wurtzite AlN (space group P63mc), Hf on Al's site next to Si on Al's site, charge 0, C1 symmetry, local vibrational mode: the only one, mostly of atoms other than the defect's Si, in a phonon gap by HSE06 at r2SCAN's lattice (remark: its lab check passed, but had no case like this) => mode frequency (harmonic) 599 cm-1
SiO2(101) (α-cristobalite, 4.9 single silanols/nm²), band of the scissor of CH2 bonded to C and Zn (one mode per cell) at the reacting site after the step O-SiMe3* + ZnEt2 → O-ZnEt* + SiMe3Et (earlier: SiMe3(NMe2) binds at O-H and loses NMe2 as HNMe2), supercell cross-section 1.6 nm² by DFT-PBEsol (remark: such values missed their lab check in r2SCAN+rVV10; the product may have lower forms) => harmonic normal-mode frequency 1394 cm-1
clean Si(001)-2×1, band of the Ge-B stretch of BH2 bonded to two Ge (the lower in wavenumber of 2 such; one mode per cell) at the reacting site after the step BH3(g) → BH2* + H* (at the two atoms of one dimer (bare Ge and bare Ge)), 2.4 nm² cell by r2SCAN+rVV10 (remark: the product may have lower forms) => harmonic normal-mode frequency 331 cm-1, harmonic wavenumber with deuterium substituted for hydrogen 308 cm-1
zinc-blende InP (space group F-43m, #216), H_i–O_P center, charge +2, Cs symmetry, local vibrational mode: the highest of 5, mainly a stretch of O-H by DFT-r2SCAN (remark: the structure may be metastable in r2SCAN) => mode frequency (harmonic) 3615 cm-1, harmonic vibrational frequency (64-site supercell, single k-point) 3623 cm-1, harmonic frequency with the defect's H replaced by D 2631 cm-1, harmonic wavenumber after ¹⁶O → ¹⁸O isotopic substitution of the defect's oxygen 3603 cm-1
(-111)-oriented monoclinic HfO2 with a bare surface, band of the Hf-Cl stretch of Cl bonded to Hf (one mode per cell) at the reacting site before the step HfCl3* → HfCl2* + Cl* (earlier: HfCl4 dissociates at its bond to Cl), supercell cross-section 1.3 nm² by r2SCAN+rVV10 (remark: such values missed their lab check in r2SCAN+rVV10) => harmonic normal-mode frequency 398 cm-1
amorphous InGaZnO4 surface with 6.9 OH groups per nm², band of the antisymmetric C-H stretch of CH3 bonded to Si (the lower in wavenumber of 2 such; one mode per cell) at the reacting site after the step O-H* + O-SiMe2(NMe2)* → (O)2SiMe2* + HNMe2 (earlier: SiMe2(NMe2)2 binds at O-H and loses NMe2 as HNMe2), supercell cross-section 1.2 nm² by rev-vdW-DF2 (remark: such values missed their lab check in r2SCAN+rVV10; one small patch, and a learned potential made the glass; the product may have lower forms) => harmonic normal-mode frequency 2977 cm-1
alpha-SnO, H_i–V_Sn center, charge -1, C1 but nearly Cs symmetry, local vibrational mode: the 3rd highest of 3, a bend or wag of H across its bond to O by PBEsol at r2SCAN's lattice => mode frequency (harmonic) 666 cm-1
HfZrO4 (space group Pc, #7), Si_Hf–Mg_Hf center, polar orthorhombic phase, Hf and Zr in alternate (001) planes, charge -2, C1 symmetry, local vibrational mode: the highest of 3, mainly a stretch of O-Si by PBEsol at r2SCAN's lattice (remark: its lab check passed, but had no case like this) => mode frequency (harmonic) 971 cm-1
(0001)-oriented β-Si3N4 with 6.0 NH2 and 6.0 NH surface species per nm², band of the umbrella of CH3 bonded to C (2 modes per cell) at the reacting site after the step Ru(dmbd)(CO)3 → Ru(dmbd)(CO)2* + CO (dmbd = 2,3-dimethylbutadiene), supercell cross-section 1.5 nm² by r2SCAN+rVV10 (remark: such values missed their lab check in r2SCAN+rVV10; the product may have lower forms) => harmonic freq. (intensity-weighted avg.) 1391 cm-1
rutile SnO2 (space group P4_2/mnm, #136), Ta_Sn–N_O center, charge 0, Cs symmetry, local vibrational mode: the only one by HSE06 at r2SCAN's lattice (remark: its lab check passed, but had no case like this) => mode frequency (harmonic) 910 cm-1
zinc-blende CdTe, P_Te–P_Te center, charge +1, C2v symmetry, local vibrational mode: the 3rd highest of 5, shared by the defect's P and P by DFT-r2SCAN => mode frequency (harmonic) 250 cm-1, harmonic vibrational frequency (64-site supercell, single k-point) 250 cm-1
pristine MgO(100), band of the O-Si stretch of Si bonded to three C and O (one mode per cell) at the reacting site after the step SiMe3(NMe2) → SiMe3* + NMe2*, supercell cross-section 1.4 nm² by HSE06-D3(BJ) (remark: such values missed their lab check in r2SCAN+rVV10; the product may have lower forms) => harmonic normal-mode frequency 756 cm-1
corundum (Al2O3), V_O–C_O center, charge -1, C1 symmetry, local vibrational mode: the highest of 2 by HSE06 at r2SCAN's lattice (remark: its lab check passed, but had no case like this) => mode frequency (harmonic) 1058 cm-1
zinc-blende ZnSe, H_i–V_Se center, charge -1, C2v symmetry, local vibrational mode: the highest of 3, an asymmetric Zn-H-Zn stretch by PBEsol at r2SCAN's lattice (remark: the cell may be too small; rough, as the stretch pulls hard on its neighbours) => harmonic vibrational frequency (64-site supercell, single k-point) 1362 cm-1
pristine GaN(10-10), band of the rock of CH3 bonded to N (the 3rd highest in wavenumber of 3 such; one mode per cell) at the reacting site after the step SiMe3(NMe2) → SiMe3* + NMe2*, supercell cross-section 1.0 nm² by rev-vdW-DF2 (remark: the product may have lower forms) => harmonic normal-mode frequency 1034 cm-1
adsorbate-free Ru(0001), band of the Si-H stretch of SiH bonded to three Ru (one mode per cell) at the reacting site before the step Cl* + SiH3* → SiH3Cl (earlier: SiH3Cl dissociates at its bond to Cl), supercell cross-section 1.0 nm² by rev-vdW-DF2 (remark: such values missed their lab check in r2SCAN+rVV10) => harmonic normal-mode frequency 2134 cm-1